Calculated properties

Calculations on Ru(acac)3 on Ru(10-15) precovered with 5.9 × 10¹⁴ Al atoms/cm² (1.69 nm² cell, acac: acetylacetonate) with rev-vdW-DF2 (remark: this method missed its lab check on clean surfaces; the clean surface was searched harder than the layer; it binds differently on the clean surface) yield a change in adsorption energy relative to the clean surface (positive = weaker binding) of 2.76 eV.
Calculations on CH2CH2I on Cl-precovered Mo(110) (8.9 Cl/nm²) (lateral cell area: 1.12 nm²) with optB88-vdW//rev-vdW-DF2 (remark: the same calculation in rev-vdW-DF2 missed its lab check on clean surfaces; the layer rearranges into a higher form than its reference, and a lower one may exist; an adsorbed state may be short-lived) yield a change in adsorption energy relative to the clean surface (positive = weaker binding) of 1.45 eV.
With rev-vdW-DF2, we obtain for Ti(CH3)Cl3 adsorbed on an aluminum-terminated Al3Ti(110) slab precovered with 10.0 chlorine atoms per nm² (lateral cell area: 1.4 nm²) (remark: this method missed its lab check on clean surfaces; the surface itself rearranges; an adsorbed state may be short-lived; the layer has a lower arrangement that the search missed; may include a further rebuilding of the surface; the clean surface was searched harder than the layer; it binds differently on the clean surface) a change in adsorption energy relative to the clean surface (positive = weaker binding) of 1.83 eV.
With r2SCAN+rVV10//rev-vdW-DF2, we obtain for AlH3(N(CH3)3) adsorbed on Al/Sc-terminated Al3Sc(111) precovered with 5.2 I per nm² (lateral cell area: 1.16 nm²) (remark: the same calculation in rev-vdW-DF2 missed its lab check on clean surfaces; the layer rearranges into a higher form than its reference, and a lower one may exist; an adsorbed state may be short-lived; it may split as it lands) a change in adsorption energy relative to the clean surface (positive = weaker binding) of 0.36 eV.
Calculations on H2O2(ads) on Rh(111) with an initial EtCp coverage of 1.9 per nm² (lateral cell area: 1.57 nm²) with RPBE//rev-vdW-DF2 (remark: the same calculation in rev-vdW-DF2 missed its lab check on clean surfaces; an adsorbed state may be short-lived; the clean surface's cell may differ in width) yield a change in adsorption energy relative to the clean surface (positive = weaker binding) of -0.21 eV.
With r2SCAN+rVV10//rev-vdW-DF2, we obtain for OH on Ir(111) with 2.5 Me-amd nm⁻² preadsorbed (1.61 nm² cell, Me-amd: N,N'-dimethylacetamidinate) (remark: the same calculation in rev-vdW-DF2 missed its lab check on clean surfaces; the clean surface's cell may differ in width) a change in adsorption energy relative to the clean surface (positive = weaker binding) of 0.02 eV.
Calculations on atomic H adsorbed on Al-terminated θ-CuAl2(001) precovered with 3.8 (Cp) per nm² (lateral cell area: 1.83 nm²) with r2SCAN+rVV10//rev-vdW-DF2 (remark: the same calculation in rev-vdW-DF2 missed its lab check on clean surfaces; the surface itself rearranges; the search may have missed a lower arrangement of the layer; the clean surface's cell may differ in width) yield a change in adsorption energy relative to the clean surface (positive = weaker binding) of -0.13 eV.
With rev-vdW-DF2, we obtain for SiH4 adsorbed on a silicon-terminated NbSi2(10-12) slab precovered with 16.3 fluorine atoms per nm² (lateral cell area: 1.53 nm²) (remark: this method missed its lab check on clean surfaces; the surface itself rearranges; it may split as it lands; an adsorbed state may be short-lived; the layer has a lower arrangement that the search missed; may include a further rebuilding of the surface; it binds differently on the clean surface) a change in adsorption energy relative to the clean surface (positive = weaker binding) of 0.64 eV.
Calculations on SiH2Cl2 on Si-terminated TaSi2(10-12) with 11.8 preadsorbed Si atoms per nm² (lateral cell area: 1.53 nm²) with RPBE//rev-vdW-DF2 (remark: the same calculation in rev-vdW-DF2 missed its lab check on clean surfaces; an adsorbed state may be short-lived; it binds differently on the clean surface) yield a change in adsorption energy relative to the clean surface (positive = weaker binding) of 0.27 eV.
With r2SCAN+rVV10//rev-vdW-DF2, we obtain for Ni(CO)4 on Ni/Si-terminated NiSi(111) with 6.9 preadsorbed CO per nm² (lateral cell area: 1.16 nm²) (remark: the same calculation in rev-vdW-DF2 missed its lab check on clean surfaces; the surface itself rearranges; an adsorbed state may be short-lived; it binds differently on the clean surface) a change in adsorption energy relative to the clean surface (positive = weaker binding) of 0.95 eV.
With rev-vdW-DF2, we obtain for Si3H8 adsorbed on the Cl-precovered (8.5 nm⁻²), Co/Si-terminated CoSi(100) surface (lateral cell area: 1.17 nm²) (remark: this method missed its lab check on clean surfaces; the surface itself rearranges; it may split as it lands; an adsorbate has partly split; an adsorbed state may be short-lived; it binds differently on the clean surface) a change in adsorption energy relative to the clean surface (positive = weaker binding) of 3.06 eV.
Calculations on Rh(CH2CHCH) adsorbed on the mixed aluminum/rhodium-terminated (110) face of RhAl already carrying 11.9 aluminum adatoms per square nanometer (lateral cell area: 1.01 nm²) with r2SCAN+rVV10//rev-vdW-DF2 (remark: the same calculation in rev-vdW-DF2 missed its lab check on clean surfaces; it binds differently on the clean surface) yield a change in adsorption energy relative to the clean surface (positive = weaker binding) of -2.69 eV.
With rev-vdW-DF2, we obtain for AlH(CH3) adsorbed on Al-terminated RuAl(100) precovered with 2.5 acac per nm² (1.61 nm² cell, acac: acetylacetonate) (remark: this method missed its lab check on clean surfaces; the clean surface's cell may differ in width) a change in adsorption energy relative to the clean surface (positive = weaker binding) of -0.92 eV.
Calculations on atomic H adsorbed on Al/Ni-terminated NiAl(110) precovered with 2.4 dmap per nm² (1.64 nm² cell, dmap: 1-dimethylamino-2-propoxide) with RPBE//rev-vdW-DF2 (remark: the same calculation in rev-vdW-DF2 missed its lab check on clean surfaces; the layer rearranges into a lower form than its reference; the clean surface's cell may differ in width) yield a change in adsorption energy relative to the clean surface (positive = weaker binding) of 0.00 eV.
Calculations on PF3 on Ru/Si-terminated CsCl-type RuSi(110) precovered with 14.4 Si atoms per square nanometre (lateral cell area: 0.97 nm²) with optB88-vdW//rev-vdW-DF2 (remark: the same calculation in rev-vdW-DF2 missed its lab check on clean surfaces; an adsorbed state may be short-lived; it binds differently on the clean surface) yield a change in adsorption energy relative to the clean surface (positive = weaker binding) of 1.23 eV.
With RPBE//rev-vdW-DF2, we obtain for SiH3SiHSiH3 on PF3-covered, Si-terminated CoSi2(111) (PF3 coverage 1.8 nm⁻²) (lateral cell area: 1.12 nm²) (remark: the same calculation in rev-vdW-DF2 missed its lab check on clean surfaces; an adsorbed state may be short-lived; a bond is so stretched that an adsorbate may be little more than its pieces) a change in adsorption energy relative to the clean surface (positive = weaker binding) of 0.52 eV.